First-principles data

Ba₃Br₄Cl₂ [P1]
functional: r2SCAN
D_calc: 4.55 g/cm^3
energy relative to competing phases: 3 meV per atom
atomisation energy per atom: 4.26 eV atom⁻¹

C₅Ta₂Ti₃ [C2/m]
functional: r2SCAN
magnetic moment: 0.00 μ_B/atom